CH4 on amorphous Al2O3 with fluorine at 7.2 per nm² (molecularly adsorbed at 0.90 per nm²) was studied in rev-vdW-DF2//r2SCAN+rVV10 (remark: not checked against measurements; one small patch, and a learned potential made the glass; the surface is metastable, as it has a lower form), where its adsorption energy, defined as E(adsorbate/surface) − E(surface) − E(free adsorbate) equals -0.22 eV.

Ru(EtCp)2 adsorbed on bare anatase TiO2(101) (coverage 0.52 per nm², intact) was studied in RPBE-D3//r2SCAN+rVV10 (remark: not checked against measurements), where its adsorption energy, defined as E(adsorbate/surface) − E(surface) − E(free adsorbate) equals -0.93 eV.

H2 on Ir(111) with 5.8 preadsorbed CO per nm² (slab cell with a surface area of 1.03 nm²) was studied in RPBE//rev-vdW-DF2 (remark: the same calculation in rev-vdW-DF2 missed its lab check on clean surfaces), where its energy of adsorption (negative = exothermic) equals 0.05 eV and its adsorption energy penalty vs. the clean surface (positive = weaker binding) equals 0.03 eV.

Within RPBE-D3//r2SCAN+rVV10, SiMe3(NMe2) adsorbed on Si(111), with one Cl on each top Si atom (molecularly adsorbed at 0.87 per nm²) (remark: not checked against measurements) is found to have an adsorption energy, defined as E(adsorbate/surface) − E(surface) − E(free adsorbate) of -0.43 eV.

AlEt3 adsorbed on AlN(0001), with NH2 on three in four of the top Al atoms and NH3 on the rest (coverage 1.00 per nm², intact) was studied in ωB97M-V//r2SCAN+rVV10 (remark: not checked against measurements; the slab has an unscreened polarization field; counts from the monomer, though the vapour can be largely dimers), where its adsorption energy, defined as E(adsorbate/surface) − E(surface) − E(free adsorbate) equals -1.32 eV.

SO2 bound to hydroxylated monoclinic HfO2(-111), areal OH densities: terminal 2.3/nm², bridging 2.3/nm² (molecularly adsorbed at 0.76 per nm²) was studied in rev-vdW-DF2//r2SCAN+rVV10 (remark: not checked against measurements), where its adsorption energy, defined as E(adsorbate/surface) − E(surface) − E(free adsorbate) equals -1.29 eV.

Within r2SCAN+rVV10, AlCl3 on alpha-cristobalite SiO2(101) bearing 4.9 surface Si-CH3 groups per nm² (molecularly adsorbed at 0.61 per nm²) (remark: not checked against measurements; counts from the monomer, though the vapour can be largely dimers) is found to have an adsorption energy, defined as E(adsorbate/surface) − E(surface) − E(free adsorbate) of -0.82 eV.

adsorbed MoO2I2 on Mo(110) with preadsorbed B at 23.2 atoms/nm² (slab cell with a surface area of 1.12 nm²) was studied in r2SCAN+rVV10//rev-vdW-DF2 (remark: the same calculation in rev-vdW-DF2 missed its lab check on clean surfaces), where its energy of adsorption (negative = exothermic) equals -1.74 eV.

Within rev-vdW-DF2, NH3 adsorbed on Si-terminated hexagonal MoSi2(10-11) (remark: this method missed its lab check) is found to have an energy of adsorption (negative = exothermic) of -0.95 eV.

Within r2SCAN+rVV10, NiCp2 adsorbed on bare CoSi2(111), ending in a Si-Co-Si trilayer (molecularly adsorbed at 0.91 per nm²) (remark: not checked against measurements; partly dissociated, with a bond stretched by over 18%) is found to have an adsorption energy, defined as E(adsorbate/surface) − E(surface) − E(free adsorbate) of -1.37 eV.

Within optB88-vdW//rev-vdW-DF2, H2 on N(CH3)2-covered, Al-terminated θ-CuAl2(001) (N(CH3)2 coverage 4.8 nm⁻²) (slab cell with a surface area of 1.46 nm²) (remark: the same calculation in rev-vdW-DF2 missed its lab check on clean surfaces; the surface itself rearranges; the search may have missed a lower arrangement of the layer) is found to have an energy of adsorption (negative = exothermic) of -0.08 eV and an adsorption energy penalty vs. the clean surface (positive = weaker binding) of -0.02 eV.

Al(NMe2)3 adsorbed on bare NiAl(110) (coverage 1.08 per nm², intact) was studied in r2SCAN+rVV10 (remark: this method missed its lab check; counts from the monomer, though the vapour can be largely dimers), where its adsorption energy, defined as E(adsorbate/surface) − E(surface) − E(free adsorbate) equals -2.78 eV.

Within RPA@PBEsol//r2SCAN+rVV10, atomic O adsorbed on bare NiSi(010), in the setting Pnma, whose b is the shortest axis (coverage of 0.89 × 10¹⁴ cm⁻²) (remark: not checked against measurements; the thin slab distorts; the surface is metastable, as it has a lower form; a bond of the surface opens) is found to have an adsorption energy, defined as E(adsorbate/surface) − E(surface) − E(free adsorbate) of -5.90 eV.

Within RPBE-D3//r2SCAN+rVV10, trimethylchlorosilane adsorbed on clean Cu2O(111) (molecularly adsorbed at 0.81 per nm²) (remark: not checked against measurements; at best metastable, as a reacted form is lower in r2SCAN+rVV10) is found to have an adsorption energy, defined as E(adsorbate/surface) − E(surface) − E(free adsorbate) of -1.02 eV.

Within RPBE-D3//r2SCAN+rVV10, H2S adsorbed on fluorinated MgO(111), with 13.1 bridging F per nm² (molecularly adsorbed at 1.09 per nm²) (remark: not checked against measurements) is found to have an adsorption energy, defined as E(adsorbate/surface) − E(surface) − E(free adsorbate) of -0.17 eV.

Rh(acac)(cod) adsorbed on Rh(211) precovered with 11.2 H per nm² (1.78 nm² cell, acac: acetylacetonate, cod: 1,5-cyclooctadiene) was studied in RPBE//rev-vdW-DF2 (remark: the same calculation in rev-vdW-DF2 missed its lab check on clean surfaces), where its energy of adsorption (negative = exothermic) equals 1.09 eV and its adsorption energy penalty vs. the clean surface (positive = weaker binding) equals 0.99 eV.